First-principles data

Crystal & Symmetry & Theory & Remark & Enthalpy of mixing ΔH_mix from the P-3m1 end members Mg2ScAs2 and Zn2ScAs2 [meV atom⁻¹] \\
\hline
Sc3ZnMg5As6 & R3, #146 & DFT (PBEsol) & doubtful: the cell and its end members may not have kept one structure & 0.211 \\